First-principles data

Q: What does r²SCAN give for a Ga atom (with a share of the trapped electrons; neighbours O at 1.89, 1.90 and 1.99 Å; nearest metal Zn at 2.58 Å; 1.32 Å from the defect) at an O vacancy (charge 0; the missing O was bonded to 2 Ga and 1 Zn; nearest metals Ga at 1.3 Å, Zn at 1.9 Å, Ga at 2.5 Å, Ga at 3.1 Å and Zn at 3.4 Å) in amorphous InGaZnO₄ (a-InGaZnO₄) (remark: a learned potential made the glass)?
A: The gain of s electrons in the atom's sphere (relative to the same atom without the defect) is 0.13.